Calculated properties

formula  symmetry  system  method  formation energy [eV/atom]
trigonal AlIn2LiCl6  P-3m1  -  r2SCAN+rVV10  -1.57
ScTcSn4  I4/mcm  -  r²SCAN  -0.30
Ba3VO5  P4/mmm  -  r2SCAN+U  -2.91
rhombohedral TaInI6  R-3  -  r²SCAN  -0.52
Cd2NiOsO6  P21/c  -  r²SCAN  -1.18
tetragonal FeMgK2F6  P4/mmm  -  r²SCAN  -3.13
trigonal Bi4GeS7  P-3m1  -  r2SCAN+D4  -0.37
monoclinic Pb4MgCs2  P2_1  NM calculation  PBE  -0.17